Computed values

Zr3Ti3In2C2 in P-4m2, no. 115, +2.25% biaxial strain in (001), no Poisson relaxation by PBE => mean distance to the nearest neighbour 2.399 Å, shortest distance from Zr to its first shell of neighbours 2.262 Å, longest distance from Zr to its first shell of neighbours 2.282 Å
LiAlPBr in P63mc, no. 186, cell parameters taken from LiAlPCl by PBEsol => mean distance to the nearest neighbour 2.348 Å, mean distance from the Br site to its 4 nearest neighbours 2.730 Å
PbTiSe3 in Amm2, no. 38, cell parameters taken from PbTiS3 by PBE => mean distance to the nearest neighbour 2.464 Å, mean distance from the Se site to its first shell of neighbours 2.394 Å
SnPtS2Se2 in P3m1, +2.4% uniaxial strain along [1-100], other dimensions held by r2SCAN+D3(BJ) => mean distance to the nearest neighbour 2.535 Å, shortest distance from Sn to its first shell of neighbours 2.577 Å, longest distance from Sn to its first shell of neighbours 2.701 Å
In6AlAs4Sb3 in Imm2, no. 44, +1% biaxial strain in (001), no Poisson relaxation by LDA => mean distance to the nearest neighbour 2.663 Å, shortest distance from In to its first shell of neighbours 2.648 Å, longest distance from In to its first shell of neighbours 2.781 Å
Mo2SeS3 in P3m1, +1.6% biaxial strain in the (0001) plane, other dimensions held by rev-vdW-DF2 => mean distance to the nearest neighbour 2.445 Å, shortest distance from Mo to its first shell of neighbours 2.420 Å, longest distance from Mo to its first shell of neighbours 2.538 Å
WNb2ReS8 in Pmm2, no. 25, -3% biaxial strain in (001), no Poisson relaxation by r2SCAN+D3(BJ) => mean distance to the nearest neighbour 2.397 Å, shortest distance from W to its first shell of neighbours 2.392 Å, longest distance from W to its first shell of neighbours 2.402 Å
CuAu-ordered Ga2AsP, cell parameters taken from Al2AsP by PBE => mean distance to the nearest neighbour 2.417 Å, mean distance from the Ga site to its 4 nearest neighbours 2.432 Å
YGaN2 in I41/amd, no. 141, cell parameters taken from YAlN2 by PBEsol => mean distance to the nearest neighbour 2.057 Å, mean distance from the Ga site to its 2 nearest neighbours 1.977 Å
HfTiN2 in P-6m2, no. 187, cell parameters taken from HfZrN2 by PBE => mean distance to the nearest neighbour 2.277 Å, mean distance from the Ti site to its 6 nearest neighbours 2.268 Å
TaWMo2C4 in P3m1, no. 156, cell parameters taken from TaWMo2N4 by PBEsol => mean distance to the nearest neighbour 1.989 Å, mean distance from the C site to its 4 nearest neighbours 2.028 Å
Ta3Nb3C4N2 in Pm, no. 6, uniaxial strain ∥ [001]: +4.5%, transverse dimensions constant by PBE => mean distance to the nearest neighbour 2.149 Å, shortest distance from Nb to its first shell of neighbours 2.082 Å, longest distance from Nb to its first shell of neighbours 2.249 Å